DFT results

crystal  space group  case  method  remark  result
C49 TiSi2  Cmcm  -  PW91  -  density of states N(E) averaged over approximately EF ± 0.2 eV 0.265 states/eV per atom
Zr2TiN3  I4/mmm, tetragonal  -  r2SCAN+rVV10  -  density of states N(E) averaged over approximately EF ± 0.2 eV 0.363 states/eV per atom
Cu3Zn  R-3m, rhombohedral  (11-20) facet, film 3.8 angstroms in thickness  DFT-LDA  -  density of states N(E) averaged over approximately EF ± 0.2 eV 0.318 states/eV per atom
SrAg2Sn2  I4/mmm, tetragonal  -  vdW-DF2  -  density of states N(E) averaged over approximately EF ± 0.2 eV 0.411 states/eV per atom
Ru3Al  Immm  (010) surface, 8.6 Å film  DFT (PBEsol)  -  density of states N(E) averaged over approximately EF ± 0.2 eV 1.085 states/eV per atom
CuZn  -  (110) film, about 8 Å thick, with Ni for the outermost Cu  DFT-LDA  -  density of states N(E) averaged over approximately EF ± 0.2 eV 0.499 states/eV per atom
TaVC  P3m1, trigonal  (11-20) facet, film 7.5 angstroms in thickness  r2SCAN meta-GGA  -  density of states N(E) averaged over approximately EF ± 0.2 eV 0.694 states/eV per atom
GePbCSn  P3m1, trigonal  (11-20) facet, film 6.1 angstroms in thickness  DFT (PBEsol)  -  density of states N(E) averaged over approximately EF ± 0.2 eV 0.518 states/eV per atom
B2 ruthenium aluminide  Pm-3m, cubic  (110) facet, film 6.3 angstroms in thickness  DFT (PBEsol)  -  density of states N(E) averaged over approximately EF ± 0.2 eV 0.925 states/eV per atom
WReS4  Cm, monoclinic  -  DFT-LDA  -  density of states N(E) averaged over approximately EF ± 0.2 eV 0.423 states/eV per atom
MoGeSi  I4mm, tetragonal  (110) facet, film 4.6 angstroms in thickness  DFT (PBE)  -  density of states N(E) averaged over approximately EF ± 0.2 eV 0.768 states/eV per atom
Ni3Sn  P6_3/mmc, hexagonal  (0001) facet, film 10.5 angstroms in thickness  DFT (PBEsol)  doubtful  density of states N(E) averaged over approximately EF ± 0.2 eV 0.849 states/eV per atom
Sb2POCl  P4/nmm, tetragonal  -  PBE+D3(BJ)  -  density of states N(E) averaged over approximately EF ± 0.2 eV 0.181 states/eV per atom
NbW3  Cmmm, orthorhombic  -  DFT (PBE)  -  density of states N(E) averaged over approximately EF ± 0.2 eV 0.407 states/eV per atom
hexagonal NiSe  P63/mmc  -  DFT (PBEsol)  -  density of states N(E) averaged over approximately EF ± 0.2 eV 0.632 states/eV per atom; Fermi-surface average of vF 4.227 10⁵ m/s
Ta3CN2  Amm2, orthorhombic  (010) facet, film 13.5 angstroms in thickness  DFT (PBEsol)  -  density of states N(E) averaged over approximately EF ± 0.2 eV 0.363 states/eV per atom
CrB-type vanadium monoboride  -  (001) facet, film 4.5 angstroms in thickness  r2SCAN meta-GGA  doubtful  density of states N(E) averaged over approximately EF ± 0.2 eV 0.368 states/eV per atom
In2BAs3  P3m1  -  DFT (PBEsol)  -  density of states N(E) averaged over approximately EF ± 0.2 eV 0.070 states/eV per atom
hafnium carbide  P6_3/mmc, hexagonal  -  DFT (PBEsol)  -  density of states N(E) averaged over approximately EF ± 0.2 eV 0.084 states/eV per atom
Li2Mg4CoAu  R-3m, rhombohedral  (11-20) facet, film 11.3 angstroms in thickness  WC  -  density of states N(E) averaged over approximately EF ± 0.2 eV 0.561 states/eV per atom
2H-vanadium disulfide  -  2D form, 1L  rev-vdW-DF2  -  density of states N(E) averaged over approximately EF ± 0.2 eV 0.462 states/eV per atom; DOS spin polarization near EF -10.52 %; maximum spin magnetic moment on a single atom 0.806 μB
AuTlSe2  I-4m2  (100) surface, 3.7 Å film  r2SCAN meta-GGA  doubtful: the cells may differ in a second way, such as a distortion that only some of them made, so their differences needn't come from the stated change  density of states N(E) averaged over approximately EF ± 0.2 eV 1.039 states/eV per atom
1T-titanium diselenide  -  2D form, 3-layer slab  r2SCAN meta-GGA  -  density of states N(E) averaged over approximately EF ± 0.2 eV 0.225 states/eV per atom
ordered InAs0.5Sb0.5  Cm, monoclinic  -  DFT (PBEsol)  -  density of states N(E) averaged over approximately EF ± 0.2 eV 0.415 states/eV per atom
ordered InP0.5Sb0.5  P3m1, trigonal  -  r2SCAN meta-GGA  -  density of states N(E) averaged over approximately EF ± 0.2 eV 0.026 states/eV per atom
CoCrS2Br2  Pmm2  sheet, 1 layer  DFT-LDA  doubtful  density of states N(E) averaged over approximately EF ± 0.2 eV 0.306 states/eV per atom; DOS spin polarization near EF 18.25 %
ordered TaAs0.5P0.5  Imm2, orthorhombic  -  DFT (PBEsol)  -  density of states N(E) averaged over approximately EF ± 0.2 eV 0.142 states/eV per atom
RbMoRuAs2  I-4m2, tetragonal  (100) facet, film 5.8 angstroms in thickness  DFT (PBEsol)  -  density of states N(E) averaged over approximately EF ± 0.2 eV 1.104 states/eV per atom
ordered Cs0.5Na0.5Au  P4/mmm, tetragonal  (110) facet, film 11.1 angstroms in thickness  DFT (PBEsol)  -  density of states N(E) averaged over approximately EF ± 0.2 eV 0.090 states/eV per atom
PdTa2S5Se  Cm, monoclinic  2D form, 2-layer slab  rVV10  doubtful: the k-mesh, or the interpolation on it, may be too coarse  density of states N(E) averaged over approximately EF ± 0.2 eV 0.146 states/eV per atom
HfSnSe4  C2/m, monoclinic  -  PBE+D3(BJ)  -  density of states N(E) averaged over approximately EF ± 0.2 eV 0.236 states/eV per atom
AgAl3  C2/m  (100) surface, 9.6 Å film  DFT (PBEsol)  doubtful: the k-mesh, or the interpolation on it, may be too coarse  density of states N(E) averaged over approximately EF ± 0.2 eV 0.347 states/eV per atom